Simulation summary

InZn16Zr2 (#160) | DFT (r2SCAN) | plasma frequency: 3.81 eV | rms Fermi velocity: 6.09 ×10⁵ m/s | resistivity times mean free path: 21.7 ×10⁻¹⁶ Ω m² | lowest plasma frequency: 3.69 eV | highest plasma frequency: 4.03 eV | resistivity times mean free path along best axis: 20.1 ×10⁻¹⁶ Ω m²
FeGa2MnPd4 (#123) | DFT (r2SCAN) | plasma frequency: 5.94 eV | rms Fermi velocity: 7.00 ×10⁵ m/s | resistivity times mean free path: 11.0 ×10⁻¹⁶ Ω m² | lowest plasma frequency: 5.58 eV | highest plasma frequency: 6.11 eV | resistivity times mean free path along best axis: 10.9 ×10⁻¹⁶ Ω m²
nickel diselenide (NiSe2) (#164) | r2SCAN+rVV10 | plasma frequency: 4.42 eV | rms Fermi velocity: 5.68 ×10⁵ m/s | resistivity times mean free path: 15.0 ×10⁻¹⁶ Ω m² | lowest plasma frequency: 4.33 eV | highest plasma frequency: 4.47 eV | resistivity times mean free path along best axis: 14.9 ×10⁻¹⁶ Ω m²
AuCu (#221) | DFT (r2SCAN) | plasma frequency: 9.09 eV | rms Fermi velocity: 12.9 ×10⁵ m/s | resistivity times mean free path: 7.71 ×10⁻¹⁶ Ω m²
FeMn3O24P6 (#146) | r2SCAN+U | plasma frequency: 0.51 eV | rms Fermi velocity: 0.52 ×10⁵ m/s | resistivity times mean free path: 107 ×10⁻¹⁶ Ω m² | lowest plasma frequency: 0.44 eV | highest plasma frequency: 0.63 eV | resistivity times mean free path along best axis: 74.8 ×10⁻¹⁶ Ω m²
AuInY2 (#225) | DFT (r2SCAN) | plasma frequency: 3.92 eV | rms Fermi velocity: 5.58 ×10⁵ m/s | resistivity times mean free path: 18.9 ×10⁻¹⁶ Ω m²
Sr2CdPtO6 (P21/c) | DFT (r2SCAN) | plasma frequency: 0.99 eV | rms Fermi velocity: 1.10 ×10⁵ m/s | resistivity times mean free path: 59.1 ×10⁻¹⁶ Ω m² | lowest plasma frequency: 0.93 eV | highest plasma frequency: 1.10 eV | resistivity times mean free path along best axis: 49.8 ×10⁻¹⁶ Ω m²
Cu2La3Y (#26) | DFT (r2SCAN) | plasma frequency: 2.66 eV | rms Fermi velocity: 2.93 ×10⁵ m/s | resistivity times mean free path: 21.4 ×10⁻¹⁶ Ω m² | lowest plasma frequency: 1.84 eV | highest plasma frequency: 3.03 eV | resistivity times mean free path along best axis: 15.6 ×10⁻¹⁶ Ω m²
Bi2CrNiO6 (#14) | r2SCAN+U | plasma frequency: 1.36 eV | rms Fermi velocity: 2.00 ×10⁵ m/s | resistivity times mean free path: 55.2 ×10⁻¹⁶ Ω m² | lowest plasma frequency: 1.23 eV | highest plasma frequency: 1.51 eV | resistivity times mean free path along best axis: 44.2 ×10⁻¹⁶ Ω m²
C4RhSc3 (#71) | DFT (r2SCAN) | plasma frequency: 3.51 eV | rms Fermi velocity: 4.27 ×10⁵ m/s | resistivity times mean free path: 18.0 ×10⁻¹⁶ Ω m² | lowest plasma frequency: 1.45 eV | highest plasma frequency: 4.20 eV | resistivity times mean free path along best axis: 11.9 ×10⁻¹⁶ Ω m²
Ca2Pd4SnSi3 (P-4m2) | DFT (r2SCAN) | plasma frequency: 5.12 eV | rms Fermi velocity: 6.76 ×10⁵ m/s | resistivity times mean free path: 13.0 ×10⁻¹⁶ Ω m² | lowest plasma frequency: 3.19 eV | highest plasma frequency: 5.85 eV | resistivity times mean free path along best axis: 9.78 ×10⁻¹⁶ Ω m²
UPtIn (P-62m) | DFT (r2SCAN) | plasma frequency: 1.39 eV | rms Fermi velocity: 1.61 ×10⁵ m/s | resistivity times mean free path: 45.5 ×10⁻¹⁶ Ω m² | lowest plasma frequency: 1.17 eV | highest plasma frequency: 1.49 eV | resistivity times mean free path along best axis: 39.1 ×10⁻¹⁶ Ω m²
CdGaNd (#189) | DFT (r2SCAN) | plasma frequency: 1.42 eV | rms Fermi velocity: 3.78 ×10⁵ m/s | resistivity times mean free path: 98.4 ×10⁻¹⁶ Ω m² | lowest plasma frequency: 1.01 eV | highest plasma frequency: 2.00 eV | resistivity times mean free path along best axis: 52.8 ×10⁻¹⁶ Ω m²
CaGeMg2 (#129) | DFT (r2SCAN) | plasma frequency: 3.27 eV | rms Fermi velocity: 8.52 ×10⁵ m/s | resistivity times mean free path: 39.9 ×10⁻¹⁶ Ω m² | lowest plasma frequency: 0.95 eV | highest plasma frequency: 3.95 eV | resistivity times mean free path along best axis: 27.4 ×10⁻¹⁶ Ω m²
RhTa4W (#123) | DFT (r2SCAN) | plasma frequency: 5.33 eV | rms Fermi velocity: 5.62 ×10⁵ m/s | resistivity times mean free path: 11.4 ×10⁻¹⁶ Ω m² | lowest plasma frequency: 4.18 eV | highest plasma frequency: 5.82 eV | resistivity times mean free path along best axis: 9.39 ×10⁻¹⁶ Ω m²
Au5Cu (#12) | DFT (r2SCAN) | plasma frequency: 8.18 eV | rms Fermi velocity: 12.4 ×10⁵ m/s | resistivity times mean free path: 9.36 ×10⁻¹⁶ Ω m² | lowest plasma frequency: 7.94 eV | highest plasma frequency: 8.43 eV | resistivity times mean free path along best axis: 8.59 ×10⁻¹⁶ Ω m²